{"formula": "orthorhombic Pt4PbSb3", "sg": "No. 44", "xc": "anisotropic Eliashberg theory in r²SCAN", "superconducting transition temperature from anisotropic Eliashberg theory with the r2SCAN functional [K]": 1.5}
{"formula": "LiMg4Sn2B6", "sg": "P-3m1", "xc": "anisotropic Eliashberg theory in r²SCAN", "superconducting transition temperature from anisotropic Eliashberg theory with the r2SCAN functional [K]": 42.6}
{"formula": "rhombohedral Cs4Au7Sn2", "sg": "No. 166", "xc": "anisotropic Eliashberg theory in r²SCAN", "superconducting transition temperature from anisotropic Eliashberg theory with the r2SCAN functional [K]": 0.4}
{"formula": "tetragonal RbNb4O5F", "sg": "No. 123", "xc": "anisotropic Eliashberg theory in r²SCAN", "superconducting transition temperature from anisotropic Eliashberg theory with the r2SCAN functional [K]": 0.0}
{"formula": "orthorhombic ScPd2Be2Al", "sg": "No. 65", "xc": "anisotropic Eliashberg theory in r²SCAN", "superconducting transition temperature from anisotropic Eliashberg theory with the r2SCAN functional [K]": 6.1}
{"formula": "tetragonal NaPb7S8", "sg": "No. 123", "xc": "anisotropic Eliashberg theory in r²SCAN", "superconducting transition temperature from anisotropic Eliashberg theory with the r2SCAN functional [K]": 2.4}
{"formula": "orthorhombic Sr2GaSn", "sg": "No. 38", "xc": "anisotropic Eliashberg theory in r²SCAN", "superconducting transition temperature from anisotropic Eliashberg theory with the r2SCAN functional [K]": 0.0}
{"formula": "cubic LaYb", "sg": "No. 221", "xc": "anisotropic Eliashberg theory in r²SCAN", "superconducting transition temperature from anisotropic Eliashberg theory with the r2SCAN functional [K]": 3.3}
{"formula": "rhombohedral LiSn2As2", "sg": "No. 166", "xc": "anisotropic Eliashberg theory in r²SCAN", "superconducting transition temperature from anisotropic Eliashberg theory with the r2SCAN functional [K]": 2.8}
{"formula": "orthorhombic ThRu2B2", "sg": "No. 70", "xc": "anisotropic Eliashberg theory in r²SCAN", "superconducting transition temperature from anisotropic Eliashberg theory with the r2SCAN functional [K]": 0.0}
{"formula": "tetragonal CaRu2Si2", "sg": "No. 139", "xc": "anisotropic Eliashberg theory in r²SCAN", "superconducting transition temperature from anisotropic Eliashberg theory with the r2SCAN functional [K]": 0.0}
{"formula": "tetragonal Nb4CoBe", "sg": "No. 124", "xc": "anisotropic Eliashberg theory in r²SCAN", "superconducting transition temperature from anisotropic Eliashberg theory with the r2SCAN functional [K]": 11.6}
{"formula": "trigonal TlTiS2", "sg": "No. 164", "xc": "anisotropic Eliashberg theory in r²SCAN", "superconducting transition temperature from anisotropic Eliashberg theory with the r2SCAN functional [K]": 2.8}
{"formula": "tetragonal ThOs2Ge2", "sg": "No. 139", "xc": "anisotropic Eliashberg theory in r²SCAN", "superconducting transition temperature from anisotropic Eliashberg theory with the r2SCAN functional [K]": 0.3}
{"formula": "orthorhombic TiNb4In", "sg": "No. 65", "xc": "anisotropic Eliashberg theory in r²SCAN", "superconducting transition temperature from anisotropic Eliashberg theory with the r2SCAN functional [K]": 4.9}
{"formula": "tetragonal Cs2AgHgBr6", "sg": "No. 139", "xc": "anisotropic Eliashberg theory in r²SCAN", "superconducting transition temperature from anisotropic Eliashberg theory with the r2SCAN functional [K]": 0.8}